{"compound": "LuCoTeSe", "space_group": "P3m1", "system": "(11-20) surface, 3.7 Å film", "method": "PET-OMat-S (machine-learned potential)", "surface energy [J/m²]": 0.34}